## trigonal ScYN2 [No. 156]
revPBE results
calculated minimum vertical band gap: 2.190 eV